DFT results

At the rev-vdW-DF2 level, Cu(iPr-amd) adsorbed on Al-terminated θ-CuAl2(001) precovered with 0.5 iPr-amd per nm² (1.83 nm² cell, iPr-amd: N,N'-diisopropylacetamidinate) shows a Bader charge on the adsorbate (net) of -1.30 e, a Δφ on adsorption of -0.39 eV and a highest harmonic wavenumber of the adsorbate of 3136 cm⁻¹.

According to rev-vdW-DF2, N$_2$ on Ir(111) with 7.8 preadsorbed Cl atoms per nm² (slab cell with a surface area of 1.03 nm²) (remark: the layer rearranges into a higher form than its reference, and a lower one may exist; the search may have missed a lower arrangement of the layer) has a Bader charge on the adsorbate (net) of -0.11 e, a Δφ on adsorption of -0.04 eV and a highest harmonic wavenumber of the adsorbate of 2189 cm⁻¹.

At the rev-vdW-DF2 level, BOC(CH3)(CHC(CH3)(O)) adsorbed on Rh(100) shows a Bader charge on the adsorbate (net) of -0.27 e, a work function change upon adsorption at one adsorbate per 1.16 nm² of -0.46 eV and a highest harmonic wavenumber of the adsorbate of 3029 cm⁻¹.

At the rev-vdW-DF2 level, Ta(CH3)3Cl2 adsorbed on Si-terminated TaSi2(10-12) precovered with 17.7 Ta per nm² (1.53 nm² cell) (remark: the surface itself rearranges; it may split as it lands; the layer has a lower arrangement that the search missed) shows a Bader charge on the adsorbate (net) of -1.73 e, a Δφ on adsorption of -0.08 eV and a highest harmonic wavenumber of the adsorbate of 3003 cm⁻¹.

According to rev-vdW-DF2, AlBrI* on Al-terminated D0₂₃ (tI16) ZrAl$_3$(110) has a Bader charge on the adsorbate (net) of -0.71 e, a work function change upon adsorption at one adsorbate per 1.47 nm² of 0.18 eV and a highest harmonic wavenumber of the adsorbate of 337 cm⁻¹.

According to rev-vdW-DF2, SiH$_2$I adsorbed on Si-terminated IrSi(011) (axes b < a < c) precovered with 8.9 Cl per nm² (slab cell with a surface area of 1.57 nm²) has a Bader charge on the adsorbate (net) of 1.04 e, a Δφ on adsorption of -0.32 eV and a highest harmonic wavenumber of the adsorbate of 2186 cm⁻¹.

According to rev-vdW-DF2, Si$_2$H$_6$ at Ni-terminated Ni$_2$Si(100) (δ phase, b < a < c axis convention) precovered by 13.4 Si per nm² (slab cell with a surface area of 1.05 nm²) has a Bader charge on the adsorbate (net) of -0.03 e, a Δφ on adsorption of -0.12 eV and a highest harmonic wavenumber of the adsorbate of 2159 cm⁻¹.

According to r²SCAN+rVV10, Sn(NMe2)4 adsorbed on Ge(100)-(2×1), with one OH and one H on each dimer, and every OH on the same side of the row (molecularly adsorbed at 0.78 per nm²) (remark: at best metastable, as a reacted form is lower in r2SCAN+rVV10) has a Bader charge on the adsorbate (net, positive for electron loss) of 0.10 e and a change in vacuum level on adsorption of -0.23 eV.

At the r²SCAN+rVV10 level, ZrCl$_4$ on α-Al$_2$O$_3$(0001) after chlorination, with terminal Cl at 5.1/nm² and bridging OH at 5.1/nm² (molecularly adsorbed at 0.73 per nm²) shows a Bader charge on the adsorbate (net, positive for electron loss) of -0.05 e and a change in vacuum level on adsorption of -0.25 eV.

At the rev-vdW-DF2 level, AlH(CH$_3$)$_2$ on Al/Sc-terminated Al$_3$Sc(111) with 10.3 preadsorbed Sc atoms per nm² (slab cell with a surface area of 1.16 nm²) (remark: the program warned about an electronic state; it may split as it lands) shows a Bader charge on the adsorbate (net) of -1.44 e, a Δφ on adsorption of -0.42 eV and a highest harmonic wavenumber of the adsorbate of 2989 cm⁻¹.

According to rev-vdW-DF2, Mo(CH2CHCH2)Cp(CO)2 adsorbed on Mo(321) precovered with 1.8 CH2CHCH2 per nm² (slab cell with a surface area of 1.67 nm²) (remark: the layer rearranges into a higher form than its reference, and a lower one may exist; an adsorbate's ring lies on the surface, and has nearly left its metal; the search may have missed a lower arrangement of the layer) has a Bader charge on the adsorbate (net) of -3.17 e, a Δφ on adsorption of -0.23 eV and a highest harmonic wavenumber of the adsorbate of 3145 cm⁻¹.

At the rev-vdW-DF2 level, SiH$_2$Cl at the Si-terminated (111) surface of CoSi$_2$ precovered by 3.4 acac per nm² (1.49 nm² cell, acac: acetylacetonate) (remark: the surface itself rearranges; the layer rearranges into a higher form than its reference, and a lower one may exist; the layer has a lower arrangement that the search missed) shows a Bader charge on the adsorbate (net) of -0.29 e, a Δφ on adsorption of 0.35 eV and a highest harmonic wavenumber of the adsorbate of 2204 cm⁻¹.

At the rev-vdW-DF2 level, CH$_3$CH(CH$_3$)NCCH$_3$ on the Ni/Si-terminated NiSi(010) surface (b < a < c setting) shows a Bader charge on the adsorbate (net) of -0.95 e, a work function change upon adsorption at one adsorbate per 1.16 nm² of -1.11 eV and a highest harmonic wavenumber of the adsorbate of 3017 cm⁻¹.

According to rev-vdW-DF2, SiH3SiH2SiH2 adsorbed on Ru/Si-terminated CsCl-type RuSi(110) precovered with 3.1 PF3 per nm² (slab cell with a surface area of 0.97 nm²) (remark: an adsorbate has partly split) has a Bader charge on the adsorbate (net) of 0.43 e, a Δφ on adsorption of -0.34 eV and a highest harmonic wavenumber of the adsorbate of 2195 cm⁻¹.

At the r²SCAN+rVV10 level, hexafluoroacetylacetone (enol) adsorbed on hydroxylated rutile SnO2(110), with 4.7 terminal OH and 4.7 bridging OH per nm² (molecularly adsorbed at 0.78 per nm²) shows a Bader charge on the adsorbate (net, positive for electron loss) of -0.02 e and a change in vacuum level on adsorption of -0.06 eV.

According to rev-vdW-DF2, the cyclo[CCH$_2$CH$_2$CHCCHCH$_2$CH] surface species on platinum (111) has a Bader charge on the adsorbate (net) of 0.02 e, a work function change upon adsorption at one adsorbate per 1.29 nm² of -1.21 eV and a highest harmonic wavenumber of the adsorbate of 2980 cm⁻¹.

At the rev-vdW-DF2 level, Al(C$_2$H$_5$)$_3$ on Al/Co-terminated CoAl(110) with 17.6 preadsorbed Co atoms per nm² (slab cell with a surface area of 0.91 nm²) (remark: an adsorbed state may be short-lived; it may split as it lands) shows a Bader charge on the adsorbate (net) of 0.22 e, a Δφ on adsorption of -0.82 eV and a highest harmonic wavenumber of the adsorbate of 3001 cm⁻¹.

At the rev-vdW-DF2 level, Al(C$_2$H$_5$)$_3$ adsorbed at Al/Ni-terminated NiAl(110) with 0.6 nm⁻² of pre-adsorbed iPr-amd (1.64 nm² cell, iPr-amd: N,N'-diisopropylacetamidinate) shows a Bader charge on the adsorbate (net) of -0.26 e, a Δφ on adsorption of 0.03 eV and a highest harmonic wavenumber of the adsorbate of 2982 cm⁻¹.

According to rev-vdW-DF2, MoP(PF3)2 adsorbed on Mo/N-terminated β-Mo2N(001) has a Bader charge on the adsorbate (net) of -1.02 e, a work function change upon adsorption at one adsorbate per 1.62 nm² of 0.72 eV and a highest harmonic wavenumber of the adsorbate of 827 cm⁻¹.

According to rev-vdW-DF2, an atom of carbon bound to the silicon-terminated (111) face of NiSi$_2$ already covered with 7.8 CO units per square nanometer (slab cell with a surface area of 1.15 nm²) (remark: the surface itself rearranges; the layer has a lower arrangement that the search missed; the layer is metastable) has a Bader charge on the adsorbate (net) of -2.12 e, a Δφ on adsorption of 0.08 eV and a highest harmonic wavenumber of the adsorbate of 617 cm⁻¹.

According to rev-vdW-DF2, CHCHCHCHCHC adsorbed on Al/Ru-terminated RuAl(110) has a Bader charge on the adsorbate (net) of -1.62 e, a work function change upon adsorption at one adsorbate per 1.01 nm² of -0.60 eV and a highest harmonic wavenumber of the adsorbate of 3033 cm⁻¹.

According to r²SCAN+rVV10, OH adsorbed on α-cristobalite SiO2(101) with 4.9 NH2 per nm² (coverage 0.61 per nm², intact) (remark: the surface is metastable, as it has a lower form; at best metastable, as a reacted form is lower in r2SCAN+rVV10) has a Bader charge on the adsorbate (net, positive for electron loss) of -0.82 e, a change in vacuum level on adsorption of 0.01 eV and a modulus of the adsorbate's Hirshfeld-projected spin magnetic moment of 0.03 Bohr magnetons.

At the rev-vdW-DF2 level, single F atom on the (110) facet of RhAl terminated by both Al and Rh, precovered with 9.9 F per square nanometre (slab cell with a surface area of 1.01 nm²) (remark: the surface itself rearranges; the layer rearranges into a lower form than its reference; the layer has a lower arrangement that the search missed; the search may have missed a lower arrangement of the layer; may include a further rebuilding of the surface) shows a Bader charge on the adsorbate (net) of -0.89 e, a Δφ on adsorption of 0.05 eV and a highest harmonic wavenumber of the adsorbate of 441 cm⁻¹.

According to r²SCAN+rVV10, CH$_4$ adsorbate on an InP(100)-(2×2) slab ending in P dimers that each hold one H atom (molecularly adsorbed at 0.72 per nm²) has a Bader charge on the adsorbate (net, positive for electron loss) of -0.02 e and a change in vacuum level on adsorption of -0.07 eV.